Calculated properties

Crystal, Symmetry, System, Functional, Remark, Result
orthorhombic calcium magnesium sulfide (Ca2MgS3), Immm, "(100) surface plane, thickness t = 11.6 Å", HISS, -, calculated E_gap 3.17 eV
Ti4Ir2Co, R-3m, "(10-11) surface, 10.9 Å film", DFT-HSE06, "doubtful: the run may have ended in a false, metastable or unconverged electronic or spin state", electronic DOS in a window of about ±0.2 eV centered on the Fermi energy 0.449 states/eV per atom; spin polarization ratio near the Fermi energy 2.33 %; max. atomic spin moment m_s 1.853 Bohr magnetons
rhombohedral cobalt copper fluoride (CoCuF6), R-3, "Rh(Co) center, substituted fraction x = 1/4", r2SCAN+rVV10, -, total spin moment m_s of the cell 20 Bohr magnetons; max. atomic spin moment m_s 3.256 Bohr magnetons
tetragonal MgPb2S2Se, I4/mmm, -, LAK, -, calculated widest DOS gap near the Fermi level E_F 1.587 eV; calculated E_gap (HOMO-LUMO) 1.587 eV
monoclinic Hg4Zn3Se2Te5, Cm, "Li(Hg) center (site 3 of 4), substituted fraction x = 1/12", DFT-r2SCAN, -, substitution energy -1.35 eV
trigonal InGaAsSb(11-20) surface, P3m1, thickness t = 6.5 Å, optB88-vdW, -, electron affinity (EA) 4.38 eV
Ru3Rh2CoAl6, Immm, "(001) surface, 6.3 Å film", DFT-r2SCAN, -, work function φ 4.75 eV
Sr2TaNb4CO8, Imma, close pair, optB88-vdW, -, electronic DOS in a window of about ±0.4 eV centered on the Fermi energy 0.257 states/eV per atom
tetragonal Ru-Rh compound RuRh3(100) surface, I4/mmm, thickness t = 5.7 Å, r2SCAN-L, -, electronic DOS in a window of about ±0.2 eV centered on the Fermi energy 1.534 states/eV per atom
monoclinic tantalum niobium molybdenum germanide (TaNb2MoGe8), Pm, "Ga(Ge) center (site 1 of 8), substituted fraction x = 1/16", DFT-PBEsol, -, substitution energy 0.66 eV
orthorhombic Ti-Sn compound Ti17Sn, Pmmm, dopant pair: middle, DFT-PBEsol, -, electronic DOS in a window of about ±0.4 eV centered on the Fermi energy 1.130 states/eV per atom; pair binding energy (negative = bound) -0.001 eV
trigonal tantalum tungsten nitride (TaWN), P31m, -, MACE-MPA-0 (machine-learned potential), -, formation energy per atom -0.53 eV per atom